Calculated properties

the first transition state in the aqueous oxidation of the Ge-Si bond of Ge(OH)3-SiH3 (a cluster model of SiGe) by H2O2 with NH3, 3 further explicit waters, etchant at 1 mol/L, its parts already together, multistep oxidation; at this point: Si-O forms by B3LYP-D4/C-PCM -> Ge–Si distance to the leaving group 2.389 Å, imag. freq. (abs. value) 46 cm-1